crystal  case  functional  remark  binding energy (positive if bound) relative to interstitial H 4.3 Å into the β-Ga2O3 (Fermi level at the VBM of β-Ga2O3) [eV]
N on O's site with added H near the interface of amorphous Al2O3 on β-Ga2O3(-201)  at a depth of 3.3 Å inside the β-Ga2O3, measured from interface 1  DFT (r2SCAN)  one site in one model; the passivant doesn't stay bonded at the defect; not checked against measurements  -0.51